Computed values

r2SCAN+U+rVV10 run on CeFe2Br8 (C2/m) finished: principal EFG component V_zz at the Fe site = 13.2 ×10²¹ V/m², (V_xx − V_yy)/V_zz at the Fe site = 0.32
r2SCAN+U run on Rb2LiFeF6 (Fm-3m) finished: principal EFG component V_zz at the Rb site = 0.00 ×10²¹ V/m², principal EFG component V_zz at the Li site = 0.00 ×10²¹ V/m², principal EFG component V_zz at the Fe site = 0.00 ×10²¹ V/m², principal EFG component V_zz at the F site = 7.33 ×10²¹ V/m², (V_xx − V_yy)/V_zz at the F site = 0.00
r2SCAN+rVV10 run on Zr2GaTe (Cmcm) finished: principal EFG component V_zz at the Ga site = 1.75 ×10²¹ V/m², (V_xx − V_yy)/V_zz at the Ga site = 0.09, absolute value of the nuclear quadrupole coupling constant of gallium = 7.25 MHz, Ga NQR frequency ν_NQR (highest line) = 3.63 MHz, principal EFG component V_zz at the Te site = 7.82 ×10²¹ V/m², (V_xx − V_yy)/V_zz at the Te site = 0.04
DFT-r2SCAN run on MgZn2Se3 (Cc) finished: principal EFG component V_zz at the Mg site = 0.128 ×10²¹ V/m², (V_xx − V_yy)/V_zz at the Mg site = 0.18, absolute value of the nuclear quadrupole coupling constant of magnesium = 0.617 MHz, Mg NQR frequency ν_NQR (highest line) = 0.184 MHz
DFT-r2SCAN run on Cs2AuBrF8 (Immm) finished: principal EFG component V_zz at the Cs site = -4.63 ×10²¹ V/m², (V_xx − V_yy)/V_zz at the Cs site = 0.28, absolute value of the nuclear quadrupole coupling constant of cesium = 0.384 MHz, Cs NQR frequency ν_NQR (highest line) = 0.082 MHz, principal EFG component V_zz at the Br site = -158 ×10²¹ V/m², (V_xx − V_yy)/V_zz at the Br site = 0.01
DFT-r2SCAN run on La4SnCSb (Cmcm) finished: principal EFG component V_zz at the Sn site = -7.45 ×10²¹ V/m², (V_xx − V_yy)/V_zz at the Sn site = 0.12, principal EFG component V_zz at the C site = 1.42 ×10²¹ V/m², (V_xx − V_yy)/V_zz at the C site = 0.01, principal EFG component V_zz at the Sb site = -6.64 ×10²¹ V/m², (V_xx − V_yy)/V_zz at the Sb site = 0.71
DFT-r2SCAN run on TiV2C3 (C2/m) finished: principal EFG component V_zz at the Ti site = 0.44 ×10²¹ V/m², (V_xx − V_yy)/V_zz at the Ti site = 0.39, absolute value of the nuclear quadrupole coupling constant of titanium = 2.64 MHz, Ti NQR frequency ν_NQR (highest line) = 0.557 MHz
DFT-r2SCAN run on Rb2NaAsO4 (P2_1/m) finished: principal EFG component V_zz at the Na site = 0.61 ×10²¹ V/m², (V_xx − V_yy)/V_zz at the Na site = 0.27, absolute value of the nuclear quadrupole coupling constant of sodium = 1.53 MHz, Na NQR frequency ν_NQR (highest line) = 0.774 MHz, principal EFG component V_zz at the As site = -1.33 ×10²¹ V/m², (V_xx − V_yy)/V_zz at the As site = 0.61
r2SCAN+rVV10 run on K4RaCl6 (Cmcm) finished: principal EFG component V_zz at the Ra site = -15.1 ×10²¹ V/m², (V_xx − V_yy)/V_zz at the Ra site = 0.69
r2SCAN+U run on CsPuHCl6 (P1) finished: principal EFG component V_zz at the Cs site = 2.66 ×10²¹ V/m², (V_xx − V_yy)/V_zz at the Cs site = 0.37, absolute value of the nuclear quadrupole coupling constant of cesium = 0.221 MHz, Cs NQR frequency ν_NQR (highest line) = 0.047 MHz, principal EFG component V_zz at the H site = 1.46 ×10²¹ V/m², (V_xx − V_yy)/V_zz at the H site = 0.04
DFT-r2SCAN run on MgInCrS4 (Imma) finished: principal EFG component V_zz at the Mg site = 0.25 ×10²¹ V/m², (V_xx − V_yy)/V_zz at the Mg site = 0.16, absolute value of the nuclear quadrupole coupling constant of magnesium = 1.19 MHz, Mg NQR frequency ν_NQR (highest line) = 0.355 MHz, principal EFG component V_zz at the In site = 3.61 ×10²¹ V/m², (V_xx − V_yy)/V_zz at the In site = 0.43
DFT-r2SCAN run on ZrNiPtZn (I-4m2) finished: principal EFG component V_zz at the Zr site = 0.96 ×10²¹ V/m², (V_xx − V_yy)/V_zz at the Zr site = 0.00, absolute value of the nuclear quadrupole coupling constant of zirconium = 4.08 MHz, Zr NQR frequency ν_NQR (highest line) = 1.22 MHz, principal EFG component V_zz at the Ni site = -4.57 ×10²¹ V/m², (V_xx − V_yy)/V_zz at the Ni site = 0.00